{"compound": "Zr30BeIn4CBi18", "space_group": "No. 157", "method": "DFT (r2SCAN)", "shear modulus [GPa]": 56, "Young's modulus [GPa]": 141}